First-principles data

transition-state theory on HSE06-D3(BJ)//r²SCAN+rVV10 gives the reaction [C2H5O]* + Mo(NtBu)2(NMe2)2 → NMe2* + [C2H5O]Mo(NtBu)2(NMe2) (Mo(NtBu)2(NMe2)2 = bis(tert-butylimido)bis(dimethylamido)molybdenum) at a full inhibitor layer of ethanol (bound by EtOH + OH* → C2H5O* + H2O; 5.4 per nm²), less one molecule per cell, on amorphous Al₂O₃ surface with an OH density of 7.2 nm⁻² (1.11 nm² cell, gas at 10 Pa) (remark: not checked against measurements; from a constrained structure, not a true saddle; in the adsorbed product the ligand only bridges to the surface; one patch of a glass that a learned potential made; the constraint may raise the top; the slab has a lower form; with estimated vibrations) a log10 of the back-reaction rate constant in s⁻¹ at 250 °C of 7.1.

optB88-vdW//rev-vdW-DF2 predicts that the reaction Mo(N(CH3)2)2(NH3)* → Mo(N(CH3)2)2(NH2)* + H* on Mo/N-terminated β-Mo2N(001) (remark: the same calculation in rev-vdW-DF2 missed its lab check; the barrier may be too low, as DFT didn't follow the whole path) has a reaction barrier measured from the adsorbed reactant of 0.84 eV.

PBE0-D3(BJ)//ωB97X-D3(BJ) gives gaseous WH3⁺ (quintet, rearranged, cation of: tungsten trihydride) (remark: the singlet is spin-contaminated, so the true gap may differ much; a ground state's spin is unsure) a singlet–quintet electronic energy gap, E(singlet) − E(quintet) of 0.60 eV.

r²SCAN-D4//ωB97X-D3(BJ) gives the protonolysis channel of the gas-phase MoCl₄ + CH₃CH(CH₃)OH reaction leading to Mo(CH₃CH(CH₃)O)Cl₃ + HCl (remark: the same calculation in ωB97M-V missed its lab check on transition metals' reaction enthalpies) an enthalpy of reaction at 298 K of 4.4 kJ/mol.

r²SCAN+rVV10//rev-vdW-DF2 predicts that the H-transfer step from adsorbed (CH₃)₃CNH₂ to the Mo(110) surface, (CH₃)₃CNH₂* → (CH₃)₃CNH* + H* (remark: the same calculation in rev-vdW-DF2 missed its lab check) has a reaction barrier measured from the adsorbed reactant of 0.68 eV and a transition-state energy referenced to the vapor-phase reactant of -0.81 eV.

HSE06 on r²SCAN+rVV10 geometries predicts that substitutional Y on the Hf site with a paired O vacancy at the 180° domain boundary on the (100) plane in polar Pca2₁ Hf₀.₅Zr₀.₅O₂ (with the tetragonal pattern reversed and the polar layers in register, cations ordered in planes that alternate along c, charge +1, defect at (0, 0, 0) and (-0.25, -0.25, 0.25) of the non-polar parent's cell, 3-fold O site, one defect per 51 Å² of wall) (remark: not checked against measurements; the wall doesn't stay at some places; the wall slides freely from some places; the wall is held partway through a step, so it depends on the defects' spacing; uncorrected for its images' field, which can attract the wall) has a defect binding energy at the domain wall, where positive values favour binding of 1.172 eV.

RPBE//r²SCAN+rVV10 gives the reaction O-H* + AlMe2Cl → O-AlMeCl* + CH4 (first ligand exchange) on hydroxylated monoclinic HfO2(001), with 7.6 bridging OH per nm² (1.06 nm² cell) (remark: r2SCAN+rVV10 missed its lab check on barriers) a surface reaction barrier from the adsorbed reactant, E_act of 0.46 eV, a ΔE_TS with reactants at infinite separation as reference of -0.27 eV and a barrier for the back reaction of the adsorbed products of 2.22 eV.

ωB97M-V//ωB97X-D3(BJ) predicts that the gas-phase dissociative ionization e⁻ + SiFClBr2 → SiClBr2 + F⁺ + 2 e⁻ (remark: not checked against measurements) has a thermodynamic threshold (T = 0 K) of 23.92 eV.

LAK on r²SCAN geometries predicts that an O atom (bonded to 2 In and 1 Zn; to 3 In and 1 Zn without the defect; 2.82 Å from the defect) at an O vacancy holding one H (charge +1; as H on metal; the missing O was bonded to 3 In and 1 Zn; nearest metals Zn at 1.8 Å, In at 2.1 Å, In at 2.5 Å, In at 2.6 Å and Zn at 3.6 Å) in a-InGaZnO (In:Ga:Zn = 3:1:2) (remark: such values missed their lab check; a learned potential made the glass) has an oxygen-17 quadrupolar coupling C_Q of 4.51 MHz.

rev-vdW-DF2 gives the surface reaction SiF₃CH₃(a) → SiF₂CH₃(a) + F(a) on the Si termination of tetragonal MoSi₂(112) in the presence of 14.5 preadsorbed F atoms per nm² (1.24 nm² cell) (remark: this method missed its lab check on clean surfaces' barriers; the surface itself rearranges; the layer rearranges into a higher form than its reference, and a lower one may exist; an adsorbed state may be short-lived; the layer has a lower arrangement that the search missed; counts from the reactant's rearranged layer; the top may be too high, as its layer is in a higher form than the reactant's; may include a further rebuilding of the surface) an E_TS − E(separately adsorbed products) of 1.20 eV.

r²SCAN predicts that V_O near the a-Al₂O₃/bixbyite-In₂O₃(001) interface (0.1 Å into the amorphous Al2O3 from interface 1) (remark: one site in one model; one charge is only metastable; includes a wider rearrangement of the stack; the same calculation in HSE06 missed its lab check) has a +1/0 transition level above the VBM of bixbyite In₂O₃ of 1.85 eV.

CCSD(T)//ωB97X-D3(BJ) predicts that electron-impact ion-pair formation from gas-phase As(SH) giving As⁺ + SH⁻ (remark: not checked against measurements; an atom's spin-orbit lowering may be too small) has a thermodynamic threshold (T = 0 K) of 9.89 eV.